Computed values

crystal, symmetry, system, theory, remark, result
Li2CN2, I4/mmm, -, r2SCAN, -, calculated Eg (direct) 4.078 eV
Y₃C, -, "film with its surfaces parallel to the (112̄0) planes, about 7 Å thick, with lanthanum in place of the outermost yttrium", HISS+SOC, -, vacuum work function 2.47 eV
IrMn₃Ti₃Hf, Pmmm, -, PBEsol, -, formation enthalpy -0.45 eV atom⁻¹
Sn₃Si₃C₄Ge₂, Cm, -, r2SCAN, -, density of states N(E) averaged over approximately EF ± 0.4 eV 0.119 states/eV per atom
Rb5CuBi2, R-3m, -, TASK, doubtful, harmonic mean of the directional hole effective masses 1.827 m0
CaMgIn, Pnma, "(001) surface, 8.7 Å film", r2SCAN+SOC, -, specific surface energy 0.83 J m-2
Ni₃W, P6₃/mmc, -, MS-B86bl, -, density of states N(E) averaged over approximately EF ± 0.2 eV 0.947 states/eV per atom
Nb₂CdO₆, C2/m, -, PBEsol, -, harmonic mean of the directional hole effective masses 1.150 m0; GH 46.56 GPa; Hill Young's modulus EH 122.7 GPa; maximum phonon frequency at Γ (simulation cell) 833.5 cm-1; ν (Hill average) 0.318; longitudinal wave velocity of the polycrystalline aggregate 5.638 km s⁻¹